Compound  Space group  Method  Reflectivity (450 nm) [%]  Reflectivity (550 nm) [%]  Reflectivity (633 nm) [%]  Reflectivity (650 nm) [%]
HfNiAs  #187  r2SCAN  44  45  42  42
La2Ni3Rh  #166  r2SCAN  56  52  52  54
MnPt6Zn  #123  r2SCAN  68  58  60  61
Hf6CO  #12  r2SCAN  49  52  52  53
Pd4PtAg3  #12  r2SCAN  57  62  66  66
Mg2SbS  R-3m  r2SCAN  33  47  52  53
SrCu6Ge2  #123  r2SCAN  54  61  63  63
Sr2AgAu3Sb4  #115  r2SCAN+rVV10  47  46  43  43
Ti4NiZn  #123  r2SCAN  48  59  58  58
ScCo3C  Pm-3m  r2SCAN  47  48  51  49
NbCoB2  #62  r2SCAN  47  52  53  53
HfNbSe4  #10  r2SCAN+rVV10  24  29  40  41